- O vacancy near the a-Al<sub>2</sub>O<sub>3</sub>/ZnO(11-20) interface, 0.5 Å deep in ZnO from interface 1, site coordinated by 1 Al and 3 Zn: HSE06 hybrid DFT (remark: one site in one model; a metastable level; this method missed its lab check) E<sub>t</sub> − E<sub>v</sub> (+2/+1), ZnO 2.32 eV, depth of the (+2/+1) level below the ZnO conduction band minimum 0.20 eV, thermodynamic transition level ε(+2/+1) relative to the valence band maximum of amorphous Al<sub>2</sub>O<sub>3</sub> 2.05 eV, separation between the amorphous Al<sub>2</sub>O<sub>3</sub> conduction-band edge and the +2/+1 trap level, E<sub>C</sub> − E<sub>t</sub> 3.39 eV, E<sub>t</sub> − E<sub>v</sub> (+1/0), ZnO 1.93 eV, depth of the (+1/0) level below the ZnO conduction band minimum 0.60 eV